Calculated properties

crystal	space group	theory	result	experimental value
NiLi3OF3	P4/mmm	r²SCAN+U fit to orders	magnon bandwidth from energy mapping 91 meV; Curie-Weiss temperature from energy mapping -350 K; spin-wave speed c from a spin model fitted to the energies of magnetic orderings 38.0 km s⁻¹; Néel temperature in the mean-field approximation from a fit to the energies of magnetic configurations 337 K	-
Rb2CrBrCl3	Aea2	r²SCAN+U+rVV10 fit to orders	magnon bandwidth from energy mapping 87 meV; Curie-Weiss temperature from energy mapping 335 K	-
RbMnCl3	Pm-3m	r²SCAN+U fit to orders	magnon bandwidth from energy mapping 14 meV; Curie-Weiss temperature from energy mapping -165 K; spin-wave speed c from a spin model fitted to the energies of magnetic orderings 6.0 km s⁻¹; Néel temperature in the mean-field approximation from a fit to the energies of magnetic configurations 132 K	Curie-Weiss temperature = -263 K (cubic, high-pressure phase)
CrPdTlF6	F-43m	r²SCAN+U fit to orders	magnon bandwidth from energy mapping 109 meV; Curie-Weiss temperature from energy mapping 201 K; spin-wave stiffness constant from a fit to the energies of magnetic configurations 88 meV Å²	-
cubic perovskite NiAgF3	-	r²SCAN+U fit to orders	magnon bandwidth from energy mapping 78 meV; Curie-Weiss temperature from energy mapping -325 K; spin-wave speed c from a spin model fitted to the energies of magnetic orderings 26.9 km s⁻¹; Néel temperature in the mean-field approximation from a fit to the energies of magnetic configurations 303 K	-
VO2(R)	-	r²SCAN+U+rVV10 fit to orders	magnon bandwidth from energy mapping 99 meV; Curie-Weiss temperature from energy mapping 96 K; spin-wave stiffness constant from a fit to the energies of magnetic configurations 80 meV Å²	Curie-Weiss temperature = -720 K (rutile, magnetic susceptibility)
Fe2FrF7	P4/mmm	r²SCAN+U fit to orders	magnon bandwidth from energy mapping 52 meV; Curie-Weiss temperature from energy mapping -530 K; spin-wave speed c from a spin model fitted to the energies of magnetic orderings 20.0 km s⁻¹; Néel temperature in the mean-field approximation from a fit to the energies of magnetic configurations 509 K	-
rock-salt MnO	Fm-3m	r²SCAN+U fit to orders	magnon bandwidth from energy mapping 26 meV; Curie-Weiss temperature from energy mapping -407 K; spin-wave speed c from a spin model fitted to the energies of magnetic orderings 10.1 km s⁻¹; Néel temperature in the mean-field approximation from a fit to the energies of magnetic configurations 147 K	Curie-Weiss temperature = -610 K (fcc)
CaVHO2	I4/mcm	r²SCAN fit to orders	magnon bandwidth from energy mapping 206 meV; Curie-Weiss temperature from energy mapping -605 K; spin-wave speed c from a spin model fitted to the energies of magnetic orderings 74.6 km s⁻¹	-
MnAgCl3	Pm-3m	r²SCAN+U fit to orders	magnon bandwidth from energy mapping 22 meV; Curie-Weiss temperature from energy mapping -266 K; spin-wave speed c from a spin model fitted to the energies of magnetic orderings 9.5 km s⁻¹; Néel temperature in the mean-field approximation from a fit to the energies of magnetic configurations 214 K	-
CoF3	C2/c	r²SCAN+U fit to orders	magnon bandwidth from energy mapping 69 meV; Curie-Weiss temperature from energy mapping -563 K; spin-wave speed c from a spin model fitted to the energies of magnetic orderings 22.7 km s⁻¹; Néel temperature in the mean-field approximation from a fit to the energies of magnetic configurations 525 K	-
Mn2BaO3	Immm	r²SCAN+U fit to orders	magnon bandwidth from energy mapping 31 meV; Curie-Weiss temperature from energy mapping -368 K; spin-wave speed c from a spin model fitted to the energies of magnetic orderings 12.0 km s⁻¹; Néel temperature in the mean-field approximation from a fit to the energies of magnetic configurations 277 K	-
perovskite MnSmO3	-	r²SCAN+U fit to orders	magnon bandwidth from energy mapping 56 meV; Curie-Weiss temperature from energy mapping 209 K; spin-wave stiffness constant from a fit to the energies of magnetic configurations 49 meV Å²	Curie-Weiss temperature = -15 K (approximate, linear region near 70 K only)
MnCoAc2O6	C2/m	r²SCAN+U fit to orders	magnon bandwidth from energy mapping 186 meV; Curie-Weiss temperature from energy mapping 480 K; spin-wave stiffness constant from a fit to the energies of magnetic configurations 157 meV Å²	-
CrOF	Pnma	r²SCAN+U fit to orders	magnon bandwidth from energy mapping 13 meV; Curie-Weiss temperature from energy mapping -47 K; spin-wave speed c from a spin model fitted to the energies of magnetic orderings 3.5 km s⁻¹	-
MnBaCl4	Cmc21	r²SCAN+U+rVV10 fit to orders	magnon bandwidth from energy mapping 9 meV; Curie-Weiss temperature from energy mapping -98 K; spin-wave speed c from a spin model fitted to the energies of magnetic orderings 5.8 km s⁻¹	-